Task: estimate the r2SCAN+U result for monoclinic Sr$_2$MnV$_2$O$_8$(OH) [P2$_1$, #4].
Answer: absolute value of the nuclear quadrupole coupling constant of hydrogen 0.168 MHz and position of the highest-frequency peak in the hydrogen NQR spectrum 0.128 MHz

Task: estimate the r2SCAN+rVV10 result for monoclinic CsRbHgBr$_4$ [P2$_1$/m, #11].
Answer: absolute value of the nuclear quadrupole coupling constant of rubidium 9.59 MHz and position of the highest-frequency peak in the rubidium NQR spectrum 4.93 MHz

Q: What does r2SCAN give for Rb2BaOsO4 [I-4]?
A: The absolute value of the nuclear quadrupole coupling constant of oxygen is 0.908 MHz and the position of the highest-frequency peak in the oxygen NQR spectrum is 0.269 MHz.

Task: estimate the r2SCAN+rVV10 result for RbCsPo₅ [Cm, monoclinic].
Answer: absolute value of the nuclear quadrupole coupling constant of rubidium 4.92 MHz and position of the highest-frequency peak in the rubidium NQR spectrum 2.49 MHz

Task: estimate the r2SCAN+rVV10 result for trigonal BiNiSe [P3m1, #156].
Answer: absolute value of the nuclear quadrupole coupling constant of nickel 6.03 MHz, position of the highest-frequency peak in the nickel NQR spectrum 3.01 MHz, electric field gradient V$_{zz}$ at Se 6.70 ×10²¹ V/m² and asymmetry parameter η of the Se EFG tensor 0.00

Task: estimate the r2SCAN+rVV10 result for triclinic C$_{14}$H$_{12}$BrNO [P$\bar{1}$, #2].
Answer: absolute value of the nuclear quadrupole coupling constant of nitrogen 5.09 MHz, position of the highest-frequency peak in the nitrogen NQR spectrum 4.09 MHz, electric field gradient V$_{zz}$ at Br 72.8 ×10²¹ V/m², asymmetry parameter η of the Br EFG tensor 0.04, absolute value of the nuclear quadrupole coupling constant of bromine 544 MHz and position of the highest-frequency peak in the bromine NQR spectrum 272 MHz

Q: What does r2SCAN+rVV10 give for tetragonal CsCuPS$_4$ [I4/mcm, #140]?
A: The absolute value of the nuclear quadrupole coupling constant of sulfur is 27.7 MHz and the position of the highest-frequency peak in the sulfur NQR spectrum is 14.6 MHz.

Task: estimate the r2SCAN result for CsCaP3O9 [Pnma].
Answer: absolute value of the nuclear quadrupole coupling constant of calcium 0.362 MHz and position of the highest-frequency peak in the calcium NQR spectrum 0.077 MHz

Q: What does r2SCAN give for hexagonal SrCaGa$_2$Sn$_2$ [P6$_3$/mmc, #194]?
A: The absolute value of the nuclear quadrupole coupling constant of calcium is 0.707 MHz, the position of the highest-frequency peak in the calcium NQR spectrum is 0.152 MHz, the electric field gradient V$_{zz}$ at Ga is 3.55 ×10²¹ V/m², the asymmetry parameter η of the Ga EFG tensor is 0.00, the absolute value of the nuclear quadrupole coupling constant of gallium is 14.7 MHz and the position of the highest-frequency peak in the gallium NQR spectrum is 7.34 MHz.

Task: estimate the r2SCAN+rVV10 result for triclinic C$_{11}$H$_{24}$BrNO$_2$ [P$\bar{1}$, #2].
Answer: absolute value of the nuclear quadrupole coupling constant of bromine 47.8 MHz and position of the highest-frequency peak in the bromine NQR spectrum 24.0 MHz

Q: What does r2SCAN+rVV10 give for cubic Fr$_2$EuAgBr$_6$ [Fm$\bar{3}$m, #225]?
A: The absolute value of the nuclear quadrupole coupling constant of bromine is 117 MHz and the position of the highest-frequency peak in the bromine NQR spectrum is 58.7 MHz.

Q: What does r2SCAN give for ScPdZn [Cmcm]?
A: The absolute value of the nuclear quadrupole coupling constant of zinc is 19.7 MHz and the position of the highest-frequency peak in the zinc NQR spectrum is 5.64 MHz.

Q: What does r2SCAN give for cubic SrLaMgTaO$_6$ [F$\bar{4}$3m, #216]?
A: The absolute value of the nuclear quadrupole coupling constant of oxygen is 1.74 MHz and the position of the highest-frequency peak in the oxygen NQR spectrum is 0.504 MHz.

Q: What does r2SCAN give for ScZr2TiCo2 [Ibam]?
A: The absolute value of the nuclear quadrupole coupling constant of zirconium is 30.0 MHz, the position of the highest-frequency peak in the zirconium NQR spectrum is 8.98 MHz, the electric field gradient V$_{zz}$ at Ti is 2.25 ×10²¹ V/m², the asymmetry parameter η of the Ti EFG tensor is 0.10, the absolute value of the nuclear quadrupole coupling constant of titanium is 13.4 MHz and the position of the highest-frequency peak in the titanium NQR spectrum is 2.87 MHz.

Task: estimate the r2SCAN+U result for CsVHP3O10 [C2/c].
Answer: absolute value of the nuclear quadrupole coupling constant of vanadium 10.8 MHz, position of the highest-frequency peak in the vanadium NQR spectrum 2.32 MHz, electric field gradient V$_{zz}$ at H 0.57 ×10²¹ V/m², asymmetry parameter η of the H EFG tensor 0.49, absolute value of the nuclear quadrupole coupling constant of hydrogen 0.039 MHz and position of the highest-frequency peak in the hydrogen NQR spectrum 0.034 MHz

Task: estimate the r2SCAN result for AlB2-type ScB$_2$.
Answer: absolute value of the nuclear quadrupole coupling constant of boron 0.507 MHz and position of the highest-frequency peak in the boron NQR spectrum 0.253 MHz

Q: What does r2SCAN give for orthorhombic Ti$_6$TaBi [Amm2, #38]?
A: The absolute value of the nuclear quadrupole coupling constant of bismuth is 80.9 MHz and the position of the highest-frequency peak in the bismuth NQR spectrum is 12.6 MHz.

Q: What does r2SCAN give for La2MgRh4As3 [P-4m2]?
A: The absolute value of the nuclear quadrupole coupling constant of magnesium is 1.16 MHz and the position of the highest-frequency peak in the magnesium NQR spectrum is 0.349 MHz.

Task: estimate the r2SCAN result for K2EuP4O12 [I-4].
Answer: absolute value of the nuclear quadrupole coupling constant of europium 13.1 MHz, position of the highest-frequency peak in the europium NQR spectrum 3.93 MHz, electric field gradient V$_{zz}$ at P -8.13 ×10²¹ V/m² and asymmetry parameter η of the P EFG tensor 0.60

Task: estimate the r2SCAN+rVV10 result for the rubidium potassium gold antimonide RbK₂Au₃Sb₂ [R3̄m, rhombohedral].
Answer: absolute value of the nuclear quadrupole coupling constant of potassium 2.20 MHz, position of the highest-frequency peak in the potassium NQR spectrum 1.10 MHz, electric field gradient V$_{zz}$ at Sb 3.03 ×10²¹ V/m², asymmetry parameter η of the Sb EFG tensor 0.00, absolute value of the nuclear quadrupole coupling constant of antimony 39.8 MHz and position of the highest-frequency peak in the antimony NQR spectrum 11.9 MHz

Task: estimate the r2SCAN result for tetragonal Ba$_2$CaO$_2$F$_2$ [I4/mmm, #139].
Answer: absolute value of the nuclear quadrupole coupling constant of calcium 8.44 MHz, position of the highest-frequency peak in the calcium NQR spectrum 1.81 MHz, electric field gradient V$_{zz}$ at O -4.43 ×10²¹ V/m², asymmetry parameter η of the O EFG tensor 0.10, absolute value of the nuclear quadrupole coupling constant of oxygen 2.74 MHz and position of the highest-frequency peak in the oxygen NQR spectrum 0.821 MHz

Q: What does r2SCAN give for tetragonal Ba$_2$MgIn$_7$ [P$\bar{4}$m2, #115]?
A: The absolute value of the nuclear quadrupole coupling constant of magnesium is 5.96 MHz and the position of the highest-frequency peak in the magnesium NQR spectrum is 1.79 MHz.

Task: estimate the r2SCAN result for TiNb2Ir5 [Pbam].
Answer: absolute value of the nuclear quadrupole coupling constant of niobium 12.8 MHz and position of the highest-frequency peak in the niobium NQR spectrum 2.07 MHz

Task: estimate the r2SCAN result for BaSrAuGe2Si [Fmmm].
Answer: absolute value of the nuclear quadrupole coupling constant of strontium 11.6 MHz, position of the highest-frequency peak in the strontium NQR spectrum 1.86 MHz, electric field gradient V$_{zz}$ at Ge 6.77 ×10²¹ V/m², asymmetry parameter η of the Ge EFG tensor 0.74, absolute value of the nuclear quadrupole coupling constant of germanium 32.1 MHz and position of the highest-frequency peak in the germanium NQR spectrum 5.10 MHz

Task: estimate the r2SCAN result for tetragonal LaOF.
Answer: absolute value of the nuclear quadrupole coupling constant of oxygen 0.091 MHz, position of the highest-frequency peak in the oxygen NQR spectrum 0.027 MHz, electric field gradient V$_{zz}$ at F -0.031 ×10²¹ V/m² and asymmetry parameter η of the F EFG tensor 0.03

Q: What does r2SCAN give for SrPd6Ga12 [R-3m]?
A: The absolute value of the nuclear quadrupole coupling constant of palladium is 15.2 MHz and the position of the highest-frequency peak in the palladium NQR spectrum is 4.28 MHz.

Task: estimate the r2SCAN result for Ta2Co3Zn2 [R-3m].
Answer: absolute value of the nuclear quadrupole coupling constant of zinc 9.33 MHz and position of the highest-frequency peak in the zinc NQR spectrum 2.80 MHz

Q: What does r2SCAN give for orthorhombic BaEr$_2$ZnO$_5$ [Pnma, #62]?
A: The absolute value of the nuclear quadrupole coupling constant of zinc is 14.3 MHz and the position of the highest-frequency peak in the zinc NQR spectrum is 4.28 MHz.

Task: estimate the r2SCAN result for tetragonal Sc$_5$AlSb$_2$ [I4/mcm, #140].
Answer: absolute value of the nuclear quadrupole coupling constant of antimony 148 MHz and position of the highest-frequency peak in the antimony NQR spectrum 40.0 MHz

Q: What does r2SCAN give for cubic Nb$_3$Ga$_2$C [P4$_1$32, #213]?
A: The absolute value of the nuclear quadrupole coupling constant of gallium is 22.0 MHz, the position of the highest-frequency peak in the gallium NQR spectrum is 11.0 MHz, the electric field gradient V$_{zz}$ at C is -0.90 ×10²¹ V/m² and the asymmetry parameter η of the C EFG tensor is 0.00.

Task: estimate the r2SCAN result for La2Ti2O7 [C2/m].
Answer: absolute value of the nuclear quadrupole coupling constant of titanium 15.2 MHz and position of the highest-frequency peak in the titanium NQR spectrum 3.17 MHz

Task: estimate the r2SCAN+rVV10 result for Rb3Na2CuP2 [P63/mmc].
Answer: absolute value of the nuclear quadrupole coupling constant of copper 64.6 MHz, position of the highest-frequency peak in the copper NQR spectrum 32.3 MHz, electric field gradient V$_{zz}$ at P -1.45 ×10²¹ V/m² and asymmetry parameter η of the P EFG tensor 0.00